DFT results

formula; symmetry; case; method; remark; result
a-GaZnO (Ga:Zn = 1:5); -; "Ga atom (with a share of the trapped electrons; neighbours O at 1.83, 1.85 and 1.99 Å; nearest metal Ga at 2.42 Å; 1.27 Å from the defect) at an O vacancy (charge 0; the missing O was bonded to 2 Ga and 1 Zn; nearest metals Ga at 1.3 Å, Ga at 1.5 Å, Zn at 2.6 Å, Zn at 3.1 Å and Zn at 3.1 Å)"; r2SCAN ΔSCF; "not checked against measurements; a learned potential made the glass"; ΔE_B(Ga 2p) with respect to the pristine-film Ga average -0.51 eV
Ge; Fd-3m; interstitial N at the Lomer edge dislocation, Burgers vector 1/2⟨110⟩, line along ⟨110⟩, glide plane (001), core structure: 5/7 ring, one defect per 16.1 Å of line; HSE06 on r2SCAN geometries; "not checked against measurements; an electronic state is unsure; the crystal between the cell's cores is strongly sheared"; "thermodynamically stable defect charge state at the core, E_F at 12% of the band gap above the VBM 1 e; lowest-formation-energy charge state in the bulk crystal, E_F − E_V = 12% of E_g 1 e; +1/-1 charge-state transition energy in the bulk crystal, away from the dislocation, referenced to the bulk valence band edge 0.34 eV"
BN; No. 216; Co_B center, charge -1, spin 3/2, about Td symmetry, nucleus: Co with 4 N at 1.82 Å, part of the defect and with the most spin; r2SCAN on HSE06 geometries; not checked against measurements; cobalt-59 electric quadrupole coupling constant eQV_zz/h 0.00 MHz
Si; No. 227; substitutional S on the Si site at the 90° Shockley partial dislocation, Burgers vector 1/6⟨112⟩, line along ⟨110⟩, glide plane (111), core structure: glide set, with the single-period reconstruction, one defect per 15.4 Å of line; r²SCAN; "this method missed its lab check; the clean core has a lower form, which was corrected for"; "defect–dislocation binding energy at E_F = E_V + 0.08 eV, positive for attraction 1.11 eV; defect–dislocation binding energy at E_F = E_V + 0.59 eV, positive for attraction 1.66 eV"
adsorbed CH3C(CH)O on Al/Ru-terminated RuAl(110); -; -; rev-vdW-DF2; -; "shortest adsorbate-to-substrate C–Ru bond distance 2.06 Å; shortest adsorbate-to-substrate C–Al bond distance 2.34 Å; shortest adsorbate-to-substrate O–Al bond distance 1.92 Å; shortest adsorbate-to-substrate O–Ru bond distance 2.28 Å; length of the longest C-H bond within the adsorbed species 1.11 Å; r_max(C–C), adsorbate-internal bonds 1.50 Å"
bare Re(0001); -; ordered monolayer of the carboxylic acid C5H10O2 (R-COOH → RCOO* + ½ H2, R = butyl), 4.36 molecules per nm², 2 per cell; optB88-vdW on rev-vdW-DF2 geometries; not checked against measurements; energy change per molecule on reaction of the gas with the uncoated surface (negative if energy is released) -2.00 eV
a-InGaO (In:Ga = 1:2); -; "O atom (bonded to 1 In and 2 Ga; 3.50 Å from the defect) at interstitial H (charge -1; as a hydroxyl; nearest metals Ga at 2.4 Å, In at 2.7 Å, Ga at 2.8 Å, Ga at 3.1 Å and Ga at 3.2 Å)"; r²SCAN; "such values missed their lab check; a learned potential made the glass; metals trap two of the electrons, and in HSE06 such forms are almost never as stable as charge +1; includes a lasting rearrangement of the glass"; "NQCC C_Q for ¹⁷O -5.44 MHz; EFG asymmetry parameter η 0.69"
amorphous In-Ga oxide (In:Ga = 1:1); -; "In atom (bonded to 5 O; to 4 O without the defect; 2.58 Å from the defect) at interstitial H (charge -1; as a hydroxyl; nearest metals Ga at 2.3 Å, Ga at 2.5 Å, In at 2.6 Å, Ga at 2.6 Å and In at 2.9 Å)"; r²SCAN; "such values missed their lab check, which had only other elements; a learned potential made the glass; metals trap two of the electrons, and in HSE06 such forms are almost never as stable as charge +1; includes a lasting rearrangement of the glass"; "¹¹⁵In NMR quadrupolar coupling parameter C_Q 233 MHz; EFG asymmetry parameter η 0.30"
a-HfO2 with F coverage of 6.7 nm⁻²; -; "C atom (bonded to O and 2 C; one of 2 alike) of intact adsorbed acetylacetone (enol), coverage 0.84 per nm²"; r2SCAN ΔSCF on r2SCAN+rVV10 geometries; "not checked against measurements; one small patch, and a learned potential made the glass; the surface is metastable, as it has a lower form"; initial-state part of the C 1s shift (relative to C bonded to O and 2 C in gaseous Hacac, C-O 1.25 Å, C-C 1.43 to 1.50 Å) 2.11 eV
solid V(C5H5)2F; -; molecular crystal, space group P2/c, 4 formula units per primitive cell; rev-vdW-DF2; -; "V-F bond length (avg.) 1.927 Å; V-C bond length (avg.) 2.286 Å; shortest intermolecular F···H distance 2.19 Å; shortest intermolecular C···H distance 2.79 Å; closest approach of carbon atoms in different molecules 3.41 Å; shortest intermolecular V···C distance 3.95 Å"
all-amorphous HfO2-on-Al2O3 stack; -; "O atom (bonded to 1 Al at 1.70 Å and 1 Hf at 1.90 Å with an angle of 148°; 5.2 Å from the defect's centre; 0.6 Å into the amorphous Al2O3 from the interface) at interstitial H (charge -1; 0.1 Å into the amorphous HfO2 from the interface) in a stack"; HSE06 ΔSCF; "atoms' shifts narrowly missed their lab check; one small model of the interface; includes a wider rearrangement of the stack"; oxygen 1s binding energy minus its average over the interior of the amorphous Al2O3 lacking the defect -0.76 eV
amorphous indium gallium zinc oxide with an atomic ratio of In:Ga:Zn = 3:1:2; -; "In atom (with a share of the trapped electrons; neighbours O at 2.15, 2.17 and 2.41 Å; nearest metal Zn at 2.99 Å; 1.99 Å from the defect) at an O vacancy holding one H (charge -1; as H on metal; the missing O was bonded to 1 In and 3 Zn; nearest metals Zn at 1.7 Å, Zn at 1.9 Å, In at 2.0 Å, Zn at 2.1 Å and Zn at 3.3 Å)"; HSE06 on r2SCAN geometries; "such values missed their lab check, which had only other elements; a learned potential made the glass; it may ionize in a larger cell; metals trap two of the electrons, and in HSE06 such forms are almost never as stable as charge +1; the sign means little, as η is near 1"; "¹¹⁵In NMR quadrupolar coupling parameter C_Q 289 MHz; EFG asymmetry parameter η 0.96"
amorphous indium gallium zinc oxide with an atomic ratio of In:Ga:Zn = 10:1:1; -; "O atom (bonded to 3 In and 1 Zn; 3.22 Å from the defect) at interstitial H (charge -1; as a hydroxyl; nearest metals Zn at 2.5 Å, In at 2.6 Å, In at 2.8 Å, In at 2.9 Å and In at 3.3 Å)"; HSE06 on r2SCAN geometries; "such values missed their lab check; a learned potential made the glass; it may ionize in a larger cell; metals trap two of the electrons, and in HSE06 such forms are almost never as stable as charge +1; the sign means little, as η is near 1"; NQCC C_Q for ¹⁷O -2.69 MHz
β-Si3N4(10-10) with 4.5 NH2 and 4.5 NH per nm²; -; band of the wag of NH2 bonded to Si (one mode per cell) at the reacting site after the step N-H* + SiMe3(NMe2) → N-SiMe3* + HNMe2, 1.3 nm² cell; r2SCAN+rVV10; "such values missed their lab check in r2SCAN+rVV10; the product may have lower forms; less sure, as it couples to atoms that were held"; harmonic frequency 717 cm-1
As2Se3 with an amorphous structure; -; reaction As-As + H2 → As-H + H-As of one molecule with one As-As bond, mean over 2 typical bonds; PBE0-D3(BJ) on r2SCAN+rVV10 geometries; "the same calculation in r2SCAN+rVV10 missed its lab check on reaction energies; a learned potential made the glass; many such bonds gave no path"; ΔE_rxn (vs. free molecule + empty glass, negative = favourable) 0.32 eV
InAl3As4; P-43m; interstitial F, an ordered alloy; DD-RSH-CAM; "a lower state may be missing; this method missed its lab check"; "highest thermodynamically stable charge state 1 e; minimum stable charge state -1 e"
4H-SiC; P63mc; P on Si's site next to a vacancy of C, on the quasi-cubic site of C and the quasi-cubic site of Si, net spin 0 μB at charge +1 and 1 μB at charge 0, in a metastable form at charge +1; HISS; such values missed their lab check; "E_em^vert (e⁻ capture, initial q = +1) 0.71 eV; vertical optical ionization energy, electron to the conduction band, initial charge state 0 1.88 eV; vertical emission energy for recombination of a valence band hole with the defect in charge state 0 1.80 eV; Franck-Condon photoionization energy for hole release from charge +1 2.97 eV"
α-cristobalite SiO2(101) with a single-silanol density of 4.9 nm⁻²; -; "band of the bend of OH bonded to Si (the lower in wavenumber of 2 such; one mode per cell) at the reacting site after the step O-HfCl3* + NH3 → O-HfCl2(NH2)* + HCl (earlier: HfCl4 binds at O-H and loses Cl as HCl), 1.6 nm² cell"; PBEsol; "not checked against measurements; another conformer than in r2SCAN+rVV10; the product may have lower forms; rough, from few k-points"; sum of the two in-plane components of the infrared intensity per cell 7.1 km/mol
NiSi; Pnma; cleavage on the (110) plane, MnP-type structure, axes b < a < c, a corrugated cut whose sides interlock by 0.40 Å, with Si outermost on both sides; r²SCAN; not checked against measurements; ideal work of separation to form two surfaces relaxed with (1×1) periodicity 3.78 J/m2
reaction SiHCl3* → SiHCl2* + Cl* on Si-terminated IrSi(011) (axes b < a < c) precovered with 7.6 Cl per nm²; -; 1.57 nm² cell; harmonic transition-state theory on RPBE//rev-vdW-DF2; "the layer rearranges into a higher form than its reference, and a lower one may exist; may be too fast, as any rise to the separated fragments isn't counted"; log10 of the reactive sticking probability at 300 °C, assuming no blocking by the layer -35.1
Pt(CH3)2(CO)2(g) + H2(g) → Pt(s) + 2 CO(g) + 2 CH4(g); -; -; ωB97M-V with measured sublimation enthalpies; this method missed its lab check; ΔH_rxn(298 K) -1.83 eV
polar Pca2₁ Hf0.5Zr0.5O2 containing Er on 6.25% of cation sites together with compensating O-site vacancies on 1.56% of O sites; -; clamped to the polar phase's (001) plane at -2% biaxial strain, in its own lowest orientation, one quasi-random Hf15Zr15Er2O63 cell; r²SCAN; not checked against measurements; "minimum pseudocubic lattice parameter 4.964 Å; pseudocubic lattice parameter b_pc, with a_pc ≤ b_pc ≤ c_pc 5.171 Å; longest pseudocubic lattice parameter 5.299 Å"
excess oxygen atom in a-W50Si20N30; -; in one cell, at the highest saddle of the easiest endless path, with nearby atoms W 1.90, W 2.00, W 2.08 Å away, without zero-point energy; r²SCAN; "not checked against measurements; an unconverged hop may be higher; for H in metallic glasses such barriers are mostly above the measured ones; a learned potential made the glass"; "energy barrier to permeation per permeating atom measured from gas-phase O2 (S = 1) -1.16 eV; activation energy for diffusion 2.39 eV"
P impurity at the bcc W Σ9 (114)[1-10] symmetric tilt GB; -; 1.17 solute atoms per nm²; PBEsol; the same calculation in r2SCAN missed its lab check; ΔE_seg of the lowest-energy segregation site vs. the most stable bulk W site (negative = favourable) -2.65 eV
wurtzite AlN; P63mc; Zn on Al's site next to Zr on Al's site, charge 0; r²SCAN; -; "q_Bader(Al) averaged over 2 atoms 4.1 Å from the defect center 2.41 e; Q_N (Bader, single atom at r = 4.3 Å from the defect centre) -2.41 e; q_Bader(Al) averaged over 2 atoms 4.4 Å from the defect center 2.42 e; Q_Al (Bader, single atom at r = 6.3 Å from the defect centre) 2.41 e"
amorphous indium gallium zinc oxide with an atomic ratio of In:Ga:Zn = 1:1:4; -; "O atom (neighbours Ga at 1.86 Å (which has 3 O), Zn at 1.94 Å (4 O), In at 2.05 Å (6 O); 3.19 Å from the defect) at an O vacancy holding one H (charge -1; as H on metal; the missing O was bonded to 1 Ga and 2 Zn; nearest metals Zn at 1.4 Å, Ga at 1.8 Å, Zn at 2.0 Å, Zn at 3.4 Å and In at 3.6 Å)"; r²SCAN; "such values missed their lab check; a learned potential made the glass; it may ionize in a larger cell; metals trap two of the electrons, and in HSE06 such forms are almost never as stable as charge +1"; "NQCC C_Q for ¹⁷O 4.96 MHz; EFG asymmetry parameter η 0.85"
C segregant at the coincidence interface between Mo(110) and β-Si3N4(0001); -; one solute atom per 1.05 nm², matched at 15:2 surface cells, rotated by 19.5°, Si3N4 strained by 3.6% and 1.5%; r²SCAN; "this method missed its lab check; an idealized interface, with no sites tried inside the Si3N4; a lower structure may exist; the fracture surfaces are metastable; the parted face has a broken bond, near which the guest sits; includes a transfer of charge that parted faces wouldn't have"; "Rice-Wang change in cleavage work per impurity atom (negative when embrittling), impurity left on the Si3N4 side of the cleaved interface 0.60 eV; solute-induced change in the work of separation per unit area, with the solute left on the Si3N4 fracture surface 0.09 J/m2"
a-InZnO (In:Zn = 2:1); -; hydroxyl's H at interstitial H (charge +1); LAK on r2SCAN geometries; "such values missed their lab check, which had only other elements; a learned potential made the glass; some sites aren't minima in HSE06; some sites include a lasting rearrangement of the glass"; "average absolute quadrupolar coupling constant C_Q of H-2, 10 sites with its O bonded to 3 In 0.239 MHz; mean magnitude of the ²H quadrupolar coupling constant C_Q over the 3 sites whose O is bonded to 1 In and 1 Zn 0.266 MHz; mean magnitude of the ²H quadrupolar coupling constant C_Q over the 4 sites whose O is bonded to 1 In and 2 Zn 0.243 MHz"
[Zr(C7H4O3)(H2O)6]²⁺ in aqueous solution; -; "square antiprismatic, singlet, ligand bound by 1 carboxyl O and 1 phenolic O; ligand, in any protonation state: salicylate"; ωB97M-V/SMD//B3LYP-D4 with no outer waters; -; "HOMO energy -8.725 eV; lowest unoccupied MO energy (orbital may be spatially diffuse) 0.308 eV; continuum solvation free energy ΔG_solv -1021.8 kJ mol⁻¹; dipole moment (origin at the center of mass) 29.23 D"
saddle point for the gas-phase Ga(C2H5)(CH3O)2 + CH3OH → Ga(CH3O)3 + C2H6 protonolysis reaction; -; singlet path; ωB97X-D3(BJ); -; "bond-forming H···C distance 1.43 Å; MBO(H···C) for the bond being formed 0.41"
SiO2 on the polar faces of GaN; -; "added Si atom (bonded to 3 N at 1.88 to 1.93 Å; 0.6 Å into the GaN from the interface at the Ga face (0001) of GaN) at a Ga dangling bond (backed by three N) with Si in place of the Ga (charge 0; 0.6 Å into the GaN from the interface at the Ga face (0001) of GaN) in a stack"; r2SCAN ΔSCF on HSE06 geometries; "atoms' shifts narrowly missed their lab check; one small model of the interface; the frozen core made Si's shifts 12% too large in test molecules; includes this model's interface dipole"; silicon 2p binding energy minus its average over the interior of the amorphous SiO2 lacking the defect -2.56 eV
reduced-density amorphous InGaZnO4 (ρ = 5.24 g cm⁻³); -; O atom (neighbours Ga at 1.82 Å (which has 4 O), Zn at 1.88 Å (4 O), In at 2.16 Å (5 O)), defect-free, quenched sample 7, 1 eV broadening, energy scale calibrated to ZnO's measured peak; LAK with a full core hole on r2SCAN geometries; "such values missed their lab check; a learned potential made the glass"; "rising-edge energy at 0.25 Mb in the O K-edge absorption spectrum 531.73 eV; spectral centroid E_c of the oxygen K-edge absorption in the range 528 to 548 eV 538.68 eV; O K-edge NEXAFS peak position (1st of 4) 533.8 eV; O K-edge absorption peak energy (2nd of 4 peaks) 536.7 eV; O K-edge XAS peak energy E_peak (3rd of 4) 539.7 eV; O K-edge XAS peak position (4th of 4 peaks) 545.7 eV"